Simulation summary

crystal & symmetry & case & functional & remark & result \\
\hline
Sr & - & (10-10) film, about 7 Å thick, with Ca for the outermost Sr & DFT (PBEsol) & - & average nearest-neighbour interatomic distance 3.822 angstrom; vertical distance between the top and bottom atoms 4.209 angstrom; first-neighbor distance from a substitutional site to the film's host atoms 3.822 angstrom \\
CoNiSi4 & R-3m & (11-20) surface, 5.7 Å film & DFT (PBE) & doubtful: it includes the strain energy of another functional's geometry & surface formation energy 1.59 J/m2 \\
indium gallium sulfide InGaS$_{2}$ & P$\bar{3}$m1, #164 & neutral antisite S on the Ga sublattice, +0.75% biaxial strain in the (0001) plane, 32-atom supercell & PBE+D3(BJ) & - & calculated widest band gap in the vicinity of the Fermi level 0.834 eV; calculated gap between the highest occupied and lowest unoccupied levels 0.000 eV \\
WO2 & R3m & sheet, 4 layers & PBE+D3(BJ) & - & calculated E$_{g}$ (direct) 1.573 eV \\